Computed values

Formula & Space group & Method & Mean Li-site bond distance (CN = 6) [Å] \\
\hline
LiBiCl4 & C2/m, no. 12 & PBE+D3(BJ) & 2.615 \\